Computed values

compound; system; method; remark; net per-cycle W growth at 300 °C [atoms/nm²]
W thermal ALD on W(110) with W(CO)6 as the precursor and N2O as the co-reactant; doses: 10 Pa for 2 s then 100 Pa for 10 s, with 5 s purges; a mean-field microkinetic model on RPBE//rev-vdW-DF2 (worse than guessing on published processes); "this model missed its lab check; the model has no sink for the precursor's carbon, so any that stays limits growth; saturation is unsure, as dense layers rebuild the surface; no growth of W, with solid W17O47 favoured; that may be false, as this functional puts deposition too far uphill"; 0.00